DFT results

Co2TiSi2 in I4/mmm by HISS+SOC => calculated band-gap energy 0.00 eV
ZrTaRu2 in No. 123 by PET-OMat-S (machine-learned potential) => Hill-averaged shear modulus G_H 55.63 GPa, VRH Young's modulus 152.5 GPa, second-order elastic constant C11 330.0 GPa, second-order elastic constant C12 143.8 GPa, second-order elastic constant C13 174.0 GPa, second-order elastic constant C33 193.9 GPa
RuPdGa2 in No. 123 by DFT (r2SCAN) => V/N 13.9 Å³/atom
GeBiSe3 in No. 148 by optPBE-vdW => V/N 29.4 Å³/atom